Crystal & Space group & System & Theory & Remark & Result \\
\hline
orthorhombic Co$_3$AlCu$_3$ & Imm2, #44 & - & v2-sregTM & - & net moment 0.68 μB per atom \\
tetragonal Fe$_2$CuAlC & P4/mmm, #123 & - & PET-OMat-S (machine-learned potential) & - & volume 10.8 Å³ per atom \\
C2H7N3O2 & P-1 & - & r2SCAN & - & mean electron mass 3.36 electron masses \\
rhombohedral CB$_4$Cl$_6$O & R3m, #160 & +3% shear strain between [0001] and [11-20] & rMS-RPBEl & doubtful & hole mass (harmonic mean over directions) 4.781 m_e \\
triclinic In$_5$As$_2$P$_2$Sb & P1, #1 & P1 order with 67% unlike pairs & GFN1-xTB (tight binding) & - & volume 28.5 Å³ per atom \\
orthorhombic CFN & Pmmn, #59 & - & r2SCAN-L & - & hole mass (harmonic mean over directions) 2.664 m_e \\
trigonal NaScW$_2$O$_8$ & P$\bar{3}$m1, #164 & - & LDA & doubtful & hole mass (harmonic mean over directions) 4.176 m_e \\
orthorhombic HfS$_3$ & Cmcm, #63 & -1% biaxial strain in the (010) plane & r2SCAN+D3(BJ) & - & volume 20.3 Å³ per atom \\
tetragonal ZrPd & P4/nmm, #129 & - & r2SCAN & - & elastic constant C13 99.72 GPa; elastic constant C33 198.0 GPa; elastic constant C44 59.93 GPa; Poisson's ratio (Hill average) 0.333; longitudinal speed of sound in a polycrystal 4.717 km/s; transverse speed of sound in a polycrystal 2.361 km/s \\
trigonal BaMgAu$_2$As$_2$ & P$\bar{3}$m1, #164 & - & HSE06 & - & theoretical band gap 0.00 eV \\
tetragonal CeSn & I4$_1$/amd, #141 & - & WC & - & density of states within about 0.2 eV of the Fermi level 3.455 states/eV per atom; mean Fermi velocity 1.138 10⁵ m/s; spin polarisation near the Fermi level 57.62 %; largest spin moment on one atom 0.495 μB \\
tetragonal LaAu$_6$Si$_2$ & P4/mmm, #123 & +0.8% biaxial strain in the (001) plane & PBEsol & - & volume 18.2 Å³ per atom \\
tetragonal CsInSe & P4/nmm, #129 & - & optB88-vdW & - & mean electron mass 0.45 electron masses \\
monoclinic MnPd$_2$Ni$_6$ & C2/m, #12 & - & WC & - & density of states within about 0.2 eV of the Fermi level 1.280 states/eV per atom; spin polarisation near the Fermi level -61.18 %; largest spin moment on one atom 3.462 μB \\
Ti2IrPtCu2Al2 & P-4m2 & - & r2SCAN & - & volume 14.1 Å³ per atom \\
monoclinic Sn$_2$H$_2$Cl$_4$ & P2$_1$/c, #14 & at 1.5 GPa & rev-vdW-DF2 & - & theoretical smallest direct gap 3.089 eV \\